Calculated properties

With HSE06 on r²SCAN geometries, we obtain for an O atom (bonded to 1 In, 2 Ga and 1 Zn at 1.90 to 2.31 Å) in a-InGaZnO<sub>4</sub> (low density, 5.53 g/cc) (defect-free, quenched sample 2) (remark: such values missed their lab check; a learned potential made the glass) a nuclear quadrupole coupling constant C_Q of ¹⁷O of 2.81 MHz.
With RPBE on rescaled r²SCAN geometries, we obtain for a free-standing 0.6 nm thick (001) film of PtSi [Pnma] (8 atomic layers, both faces Si-terminated and cut 0.66 Å above the next Pt layer) (remark: not checked against measurements) an energy per atom relative to the bulk crystal at 0 K of 0.397 eV/atom and an energy relative to bulk, normalised to the nominal surface area (T = 0 K) of 1.23 J m-2.
With r²SCAN-D4//ωB97X-D3(BJ), we obtain for the gas-phase dissociative electron attachment e⁻ + 1-C4H8 → CH3CH2CHCH⁻ + H (parent molecule: 1-butene) (remark: not checked against measurements) a thermochemical threshold at 0 K of 3.95 eV.
Calculations on the aqueous cleavage of the Hf-O bond of Hf(OH)3-OHf(OH)3 (a cluster model of HfO2) by acetic acid (3 further explicit waters, etchant at 1 mol/L, a path on which the metal first binds the new group) with ωB97M-V/C-PCM//B3LYP-D4 (remark: this method missed its lab check; the metal has fewer neighbors than in many solids, so may react far more easily than its film; the metal may hold too few waters; ωB97M-V's barriers on metals are below measured ones; forms with a further bridge, which can be much lower, were left out) yield an activation free energy at 25 °C (largest rise from the reactants or any earlier minimum) of 68.3 kJ mol⁻¹ and a log₁₀(k<sub>TST</sub>/s⁻¹) per bond (25 °C, [etchant] = 1 M) of 0.8.
Calculations on an O atom (neighbours Zn at 1.99 Å (which has 4 O), Zn at 2.00 Å (4 O), Zn at 2.02 Å (3 O), Zn at 2.03 Å (3 O); 1.81 Å from the defect) at an O vacancy holding two H (charge 0; as two H on metals; the missing O was bonded to 4 Zn; nearest metals Zn at 1.9 Å, Zn at 2.0 Å, Zn at 2.1 Å, Zn at 2.1 Å and Zn at 3.7 Å) in amorphous In-Ga-Zn oxide (In:Ga:Zn = 1:1:4) with LAK ΔSCF on r²SCAN geometries (remark: not checked against measurements; a learned potential made the glass; includes a lasting rearrangement of the glass) yield an oxygen 1s core-level binding energy minus its mean value in the film without defects of 0.02 eV.
Calculations on cubic (B1) GaN with 18.8% Zn on the cation sublattice and 6.25% compensating vacancies on the N sublattice (stress-free, one quasi-random Ga39Zn9N45 cell) with HSE06 on r²SCAN+rVV10 geometries (remark: this method missed its lab check) yield a calculated band gap (counting any defect levels) of 2.03 eV.
With r²SCAN+rVV10, we obtain for the reaction Si-C + HCl → Si-Cl + H-C of one molecule with one Si-C bond in organosilicate glass (SiCOH) with 25% of the bridging O atoms replaced by CH<sub>2</sub> (Si<sub>32</sub>C<sub>16</sub>O<sub>48</sub>H<sub>32</sub> supercell) (at one 1.85 Å bond picked as typical, with the attacked Si bonded to 2 O and 2 C, and the leaving C to 2 H and 2 Si at angles of 110°, 110° and 111° to the bond, before the molecule comes) (remark: the glass is a bond-switching model) an atoms-in-molecules (AIM) charge on the Si undergoing attack of 3.03 e and a QTAIM charge of the leaving C atom of -1.45 e.
With r2SCAN meta-GGA, we obtain for an isolated [100] nanowire with a diameter of 1.26 nm, made of molybdenum [Im-3m] (25 atoms per repeat, 300 K, current along the wire, by projection on atomic spheres) a relative contribution of under-coordinated atoms to the ballistic conductance of 76.0 %.
Calculations on the reaction Ti-O + NH3 → Ti-NH2 + H-O of one molecule with one Ti-O bond in amorphous TiO2 (at one 1.82 Å bond picked as typical, with the attacked Ti bonded to 5 O, and the leaving O to 2 Ti at an angle of 146° to the bond) with r²SCAN on r²SCAN+rVV10 geometries (remark: the same calculation in r2SCAN+rVV10 missed its lab check on reaction energies; a learned potential made the glass; other bonds change too; the search is unsure in glasses with a metal; the attacked bond doesn't fully break) yield a ΔE<sub>r</sub> with respect to the isolated gas molecule and the empty glass host (exothermic if < 0) of 1.74 eV.
Calculations on a C atom (bonded to 3 H and C) of intact adsorbed EtOH on hydroxylated monoclinic ZrO<sub>2</sub>(-111) surface (4.5 bridging OH/nm²) (coverage 0.75 per nm²) with HSE06 ΔSCF on r²SCAN+rVV10 geometries (remark: its lab check passed, but had no case like this; a bond of the surface opens) yield a C 1s binding energy (referenced to the vacuum level of the adsorbate-free surface, calibrated to one measured line) of 290.11 eV.
Calculations on the P-O acid hydrolysis step in PSG wet etching by aqueous H<sub>3</sub>O⁺ (cluster model PO(OH)<sub>2</sub>-OPO(OH)<sub>2</sub>) (3 further explicit waters, etchant at 1 mol/L, associative path) with DLPNO-CCSD(T)/CBS//B3LYP-D4 plus ωB97M-V/SMD solvation (remark: this method missed its lab check; probably too high, as the hydronium must stay beside the bond) yield a ΔG of the reactant complex vs. separated reactants (25 °C) of -4.2 kJ mol⁻¹, a ΔG<sub>IM</sub> relative to the sum of the isolated reactants (adduct intermediate, T = 25 °C) of 78.5 kJ mol⁻¹, a Gibbs free energy of TS2 (P–O bond cleavage with 3 H transfers) relative to the separated reactants at 25 °C of 85.7 kJ mol⁻¹ and a Gibbs free energy of the product complex relative to the separated reactants at 25 °C of -17.2 kJ mol⁻¹.
Calculations on Mg in place of one Si atom 3.0 Å below the Co/Si-terminated CoSi(100) surface with rev-vdW-DF2 yield a Mg height above the topmost atoms of the clean surface of -2.94 Å, a Δr(Mg) relative to the lattice site of 0.05 Å, a shortest d(Mg–Co) of 2.43 Å, a shortest d(Mg–Si) of 2.68 Å, a QTAIM charge of Mg of 1.50 e and a max. host atom displacement of 0.20 Å.
With DFT-LDA, we obtain for wz-AlN:Be,Zr with 16.7% Be and 16.7% Zr as percentages of all cation sites (stress-free, one quasi-random Al32Be8Zr8N48 cell) an open-circuit longitudinal sound velocity along the c axis of 8.82 km/s.
Calculations on the gas-phase ligand-exchange reaction HfF<sub>4</sub> + Si<sub>2</sub>H<sub>6</sub> → HfHF<sub>3</sub> + SiH<sub>3</sub>SiH<sub>2</sub>F with transition-state theory with Eckart tunneling on r²SCAN-D4//ωB97X-D3(BJ) (remark: not checked against measurements) yield a decadic logarithm of the reaction rate constant in cm³ per molecule per second at 100 °C in the high-pressure limit of -26.6, a decadic logarithm of the reaction rate constant in cm³ per molecule per second at 200 °C in the high-pressure limit of -24.0, a decadic logarithm of the reaction rate constant in cm³ per molecule per second at 300 °C in the high-pressure limit of -22.2 and a decadic logarithm of the reaction rate constant in cm³ per molecule per second at 400 °C in the high-pressure limit of -21.0.
With r2SCAN meta-GGA, we obtain for an In atom (bonded to 5 O; 3.05 Å from the defect) at an O vacancy (charge 0; the missing O was bonded to 3 Ga; nearest metals Ga at 1.5 Å, Ga at 1.7 Å, Ga at 2.5 Å, In at 3.0 Å and Ga at 3.3 Å) in amorphous In-Ga oxide (In:Ga = 1:1) (remark: such values missed their lab check, which had only other elements; a learned potential made the glass) a quadrupole coupling constant C_Q of ¹¹⁵In of 266 MHz and a quadrupolar asymmetry of 0.47.
Calculations on Pca2₁ HfO<sub>2</sub> with In on 6.25% and Nb on 6.25% of the cation sites (stress-free, one quasi-random Hf28In2Nb2O64 cell, uniform polarization reversal through the tetragonal structure) with r²SCAN+rVV10 (remark: the tetragonal structure is distorted) yield an average anion displacement relative to the cations of 0.571 Å and an effective charge of an anion over its travel of -1.96 e.
Calculations on a single gas-phase pair of neutral Hf and Ir atoms (lowest electronic state found, relative to the separate atoms) with scalar-relativistic r²SCAN (remark: not checked against measurements; lacks spin-orbit coupling, which matters here) yield an interaction energy ΔE<sub>int</sub> at 1.8 Å of -3.103 eV and an interaction energy ΔE<sub>int</sub> at 2 Å of -5.904 eV.
With HSE06 ΔSCF on r²SCAN+rVV10 geometries, we obtain for a Si atom (in C3H9Si; bonded to 3 C, and to Ge of the surface) of reacted SiMe3Cl (split into C3H9Si (on Ge) and Cl (on Si)) on adsorbate-free (100) surface of Si<sub>0.5</sub>Ge<sub>0.5</sub> with p(2×2)-ordered tilted dimers (coverage 0.82 per nm²) (remark: not checked against measurements; one random arrangement of the alloy; other products may be lower) a shift of the silicon 2p3/2 binding energy from that of silicon bonded to 3 C and one Cl in trimethylsilyl chloride vapour of -2.18 eV.
Calculations on In on Sn's site next to a vacancy of O in rutile SnO2 [P42/mnm] (charge +1, atom: O with 2 Sn at 1.99 to 2.12 Å and 1 In at 2.09 Å, 2.1 Å from the defect) with r²SCAN ΔSCF (remark: such values missed their lab check) yield an O 1s core-level shift (CLS) referenced to the ideal bulk crystal of 0.51 eV, an initial-state component of the oxygen 1s XPS chemical shift, referenced to the defect-free host of 0.63 eV and a final-state term of the O 1s CLS (referenced to the defect-free bulk) of -0.12 eV.
With ωB97M-V//ωB97X-D3(BJ), we obtain for the gas-phase dissociative ionization e⁻ + Ti(OMe) → Ti + OCH3⁺ (rearranged) + 2 e⁻ (remark: not checked against measurements; a ground state's spin is unsure) a thermochemical threshold at 0 K of 10.97 eV.
Calculations on the vacancy–H complex (V<sub>Ge</sub>–H<sub>i</sub>) in tetragonal germanium oxide (charge -2, spin 1/2, about Cs symmetry, nucleus: Ge with 6 O at 1.86 to 1.92 Å, 1.92 Å from the atom with the most spin) with PBEsol on HSE06 geometries yield a ⁷³Ge quadrupolar coupling constant of 10.1 MHz and a local spin population from Voronoi analysis of -0.006 electrons.
With PBEsol ΔSCF on HSE06+D3(BJ) geometries, we obtain for a Hf atom (bonded to 5 O at 1.99 to 2.13 Å; 2.1 Å into the amorphous HfO2 from the interface) in a stack of non-crystalline HfO<sub>2</sub> on top of a single MoS<sub>2</sub> monolayer (remark: atoms' shifts narrowly missed their lab check; one small model of the interface; the frozen core made Hf's shifts 21% too large in test molecules) a hafnium 4f binding energy minus its average over the interior of the amorphous HfO<sub>2</sub> layer of -0.34 eV, an initial-state contribution to the Hf 4f core-level shift relative to the mean line inside the amorphous HfO<sub>2</sub> of -0.37 eV and a final-state part of the Hf 4f CLS (vs. a-HfO<sub>2</sub> interior mean) of 0.03 eV.
Calculations on the reaction MoCl5 → MoCl4* + Cl* at a full inhibitor layer of acetylacetone (enol) (bound by Hacac + OH* → C5H7O2* + H2O; 3.3 per nm²), less one molecule per cell, on amorphous HfO<sub>2</sub> with 6.7×10¹⁴ OH/cm² (1.19 nm² cell) with HSE06-D3(BJ)//r²SCAN+rVV10 (remark: not checked against measurements; one patch of a glass that a learned potential made; other bonds change too) yield an adsorbed-product state energy with respect to the isolated reactants of -2.20 eV.
With ωB97M-V//ωB97X-D3(BJ), we obtain for gaseous Hf(NH2)2(NMe2)2 (name: diamidobis(dimethylamido)hafnium) (remark: not checked against measurements) a vertical ionisation energy (VIE) of 7.83 eV and an adiabatic ionisation energy of 7.09 eV.
With rev-vdW-DF2, we obtain for a single Ru adatom on Ru(0001), with a full layer of H in fcc hollows (remark: the same calculation in r2SCAN+rVV10 missed its lab check on metal adatoms; the adatom is metastable, as it's lower once it enters or rearranges the surface; functionals disagree on its spin) an adsorption energy relative to the free atom (negative = bound) of -4.423 eV.
Calculations on the 180° domain wall on (100) in tetragonal KNbO3 (at -3% biaxial strain across the polar axis) with DFT (PBEsol) (remark: not checked against measurements; the path didn't fully converge) yield an energy barrier for domain-wall motion by one step, per unit area of 369.5 mJ/m².
Calculations on H_i point defect near the interface of a-HfO<sub>2</sub> on a-InGa<sub>3</sub>Zn<sub>2</sub>O<sub>8</sub> (1.9 Å into the amorphous InGa3Zn2O8 from interface 2, bonded to 1 O at charge +1, bonded to 1 In at charge -1) with HSE06 hybrid DFT (remark: one site in one model) yield a net magnetic moment (spin only) in charge state -1 of 0.00 μ_B, a H–In bond length, the shortest bond of the H atom, in charge state -1 of 1.686 Å and an intrinsic atomic orbital charge, H atom, q = -1 of -0.15 e.
Calculations on a single gas-phase pair of neutral Nb and Hg atoms (lowest electronic state found, relative to the separate atoms) with scalar-relativistic LDA (remark: not checked against measurements) yield an interaction energy ΔE<sub>int</sub> at 0.8 Å of 710.3 eV, an interaction energy ΔE<sub>int</sub> at 0.9 Å of 430.0 eV, an interaction energy ΔE<sub>int</sub> at 1 Å of 266.9 eV, an interaction energy ΔE<sub>int</sub> at 1.1 Å of 169.6 eV, an interaction energy ΔE<sub>int</sub> at 1.2 Å of 109.7 eV and an interaction energy ΔE<sub>int</sub> at 1.3 Å of 71.93 eV.
With r²SCAN+rVV10, we obtain for (dimethylamino)trimethylsilane adsorbed on (101) face of α-cristobalite (SiO<sub>2</sub>) bearing 4.9 silicon–hydrogen bonds per square nanometer (1.63 nm² cell) a dipole moment change per cell upon adsorption (positive end outward = positive) of 0.03 e Å, a zero-point energy correction to the adsorption energy of 0.02 eV and an adsorption entropy ΔS<sub>ads</sub> at 250 °C and 1 bar, harmonic approximation of -170 J/(mol K).
Calculations on a (100) superlattice of rutile TiO2 and GeO2 (3 and 3 cation planes in turn, stress-free, space group P2/m, the ideal rutile cell's axes, single domain at 0 K and fixed strain) with DFT (PBEsol) (remark: the same calculation in r2SCAN+rVV10 missed its lab check; undoped rutile TiO2 comes out much too soft) yield an effective dielectric permittivity across the layers for a field swing of ±1 MV/cm of 30.2, a polarization change ΔP<sub>⊥</sub> under 1 MV/cm applied normal to the layers of 2.58 μC/cm² and a capacitive energy density with an electric field of 1 MV/cm across the layers of 1.29 J/cm³.
With HSE06 hybrid DFT, we obtain for Cu on Hf's site in HfZrO4 [Pc] (polar orthorhombic phase, Hf and Zr in alternate (001) planes, charge -2, spin 1/2, about C1 symmetry, nucleus: Zr with 7 O at 2.02 to 2.37 Å, 3.62 Å from the atom with the most spin) (remark: hardly checked against measurements for such a metal; the isotropic part is numerically unsure by about 3 MHz; the isotropic part lacks core polarization) a ⁹¹Zr isotropic hyperfine coupling constant of -1.36 MHz.
With r2SCAN meta-GGA, we obtain for interstitial Ag in amorphous SiO<sub>2</sub> (charge 0, mean over cells) (remark: a learned potential made the glass) an atoms-in-molecules charge of Ag in the pre-migration state of 0.10 e, a net spin moment at the start of migration of 1 μ_B, an Ag nearest-neighbor distance before migration of 3.21 Å and a host strain energy at the start of the migration path of 0.00 eV.